Calculated properties

AuNiTe$_{2}$ (space group R$\bar{3}$m, no. 166)
functional: r2SCAN
in-plane ρ$_{0}$ × λ (⊥ c): 8.389 10⁻¹⁶ Ω m²
out-of-plane (c-axis) ρλ product: 10.19 10⁻¹⁶ Ω m²

InTa$_{3}$ (space group P4/mmm, no. 123), under uniaxial strain of +0.8% in the [001] direction
functional: PBEsol
in-plane ρ$_{0}$ × λ (⊥ c): 13.67 10⁻¹⁶ Ω m²
out-of-plane (c-axis) ρλ product: 28.55 10⁻¹⁶ Ω m²
elastic strain energy: 0.445 meV/atom
uniaxial stress σ (positive in tension): 1.073 GPa

YZr$_{3}$ (space group P$\bar{6}$m2, no. 187)
functional: r2SCAN
in-plane ρ$_{0}$ × λ (⊥ c): 17.69 10⁻¹⁶ Ω m²
out-of-plane (c-axis) ρλ product: 35.96 10⁻¹⁶ Ω m²

CoIrSi$_{4}$ (space group R$\bar{3}$m, no. 166)
functional: PBEsol
in-plane ρ$_{0}$ × λ (⊥ c): 9.301 10⁻¹⁶ Ω m²
out-of-plane (c-axis) ρλ product: 19.71 10⁻¹⁶ Ω m²
VRH Poisson's ratio: 0.386
polycrystalline longitudinal sound velocity: 5.850 km/s
transverse sound velocity v$_{t}$ of the polycrystalline aggregate: 2.520 km/s
Debye temperature from elastic constants: 353.2 K